DFT results

interstitial H near the Si(001)/HfO2 interface, 6.9 Å into the amorphous HfO2 from interface 2, the lower (001) face of Si against HfO2, bonded to 1 O at charge +1, bonded to 2 Hf at charge -1 | HSE06 (remark: one site in one model) | nearest-neighbor distance of the H atom, to O, charge state +1: 0.998 angstrom